Simulation summary

Calculations on the elementary step CH₃C(O)₂CHC(CH₃)O* + * → CH₃C(O)₂CHC(CH₂)O* + H* on Rh(100) with rev-vdW-DF2 yield a transition-state C–H bond length for the bond being broken of 1.42 Å, a magnitude of the imaginary frequency at the transition state in the rigid-slab approximation of 782 cm^-1, a net Bader charge on the adsorbate in the activated complex of -1.24 e and a zero-point energy contribution to the forward activation barrier of -0.12 eV.

Calculations on the step Ir(1,5-COD)(Cp)* + O* ⟶ Ir(cyclo[CH₂CH₂CHCHCH₂CHCHCH])(Cp)* + OH* on the (100) surface of Ir (cod: 1,5-cyclooctadiene) with rev-vdW-DF2 yield a transition-state C–H bond length for the bond being broken of 1.36 Å, a d(H–O) at the transition state for the incipient bond of 1.27 Å, a magnitude of the imaginary frequency at the transition state in the rigid-slab approximation of 1468 cm^-1, a net Bader charge on the adsorbate in the activated complex of -0.37 e and a zero-point energy contribution to the forward activation barrier of -0.18 eV.

Calculations on the reaction Mo(C₆H₆)(CO)₃* → Mo(cyclo[CCHCHCHCHCH])(CO)₃* + H* on the (110) surface of Mo precovered with 9.1 NH per square nanometre (1.75 nm² surface supercell) with rev-vdW-DF2 (remark: the barrier may be too high, as the path starts above the reactants' lowest state; counts from the reactant's rearranged layer; the top may be too high, as its layer is in a higher form than the reactant's) yield a transition-state C–H bond length for the bond being broken of 1.46 Å, a magnitude of the imaginary frequency at the transition state in the rigid-slab approximation of 978 cm^-1, a net Bader charge on the adsorbate in the activated complex of -2.02 e and a zero-point energy contribution to the forward activation barrier of -0.16 eV.

With rev-vdW-DF2, we obtain for the reaction CH3N(CH2)NH* → CH3N(CH)NH* + H* on Pt(111) a transition-state C–H bond length for the bond being broken of 1.52 Å, a magnitude of the imaginary frequency at the transition state in the rigid-slab approximation of 719 cm^-1, a net Bader charge on the adsorbate in the activated complex of 0.13 e and a zero-point energy contribution to the forward activation barrier of -0.17 eV.

With rev-vdW-DF2, we obtain for cyclo[CH₂CH₂CH₂CHCH](ads) → cyclo[CH₂CH₂CHCHCH](ads) + H(ads) over Al-terminated NiAl (100) a transition-state C–H bond length for the bond being broken of 1.86 Å, a magnitude of the imaginary frequency at the transition state in the rigid-slab approximation of 474 cm^-1, a net Bader charge on the adsorbate in the activated complex of -1.55 e and a zero-point energy contribution to the forward activation barrier of -0.16 eV.

Calculations on the reaction Cu(hfac)(cod)* → Cu(CF3C(O)CC(CF3)O)(cod)* + H* on Al-terminated θ-CuAl2(001) precovered with 15.9 Al per nm² (1.83 nm² cell, cod: 1,5-cyclooctadiene, hfac: hexafluoroacetylacetonate) with rev-vdW-DF2 (remark: the surface itself rearranges) yield a transition-state C–H bond length for the bond being broken of 1.89 Å, a magnitude of the imaginary frequency at the transition state in the rigid-slab approximation of 859 cm^-1, a net Bader charge on the adsorbate in the activated complex of -2.76 e and a zero-point energy contribution to the forward activation barrier of -0.22 eV.

With rev-vdW-DF2, we obtain for CH₃C(CH₂)N* dissociation to CH₂C(CH₂)N* and H* on NiSi(010) with mixed Ni/Si termination (indexed with b < a < c) a transition-state C–H bond length for the bond being broken of 1.57 Å, a magnitude of the imaginary frequency at the transition state in the rigid-slab approximation of 828 cm^-1, a net Bader charge on the adsorbate in the activated complex of -1.77 e and a zero-point energy contribution to the forward activation barrier of -0.14 eV.

With rev-vdW-DF2, we obtain for H loss from Ti(CH₃)Cl₃* to form Ti(CH₂)Cl₃* and H* on the Si-terminated (111) facet of C54-type TiSi₂ already bearing 17.6 Ti adatoms per nm² (1.36 nm² surface supercell) (remark: the program warned about an electronic state) a transition-state C–H bond length for the bond being broken of 1.42 Å, a magnitude of the imaginary frequency at the transition state in the rigid-slab approximation of 917 cm^-1, a net Bader charge on the adsorbate in the activated complex of -2.38 e and a zero-point energy contribution to the forward activation barrier of -0.13 eV.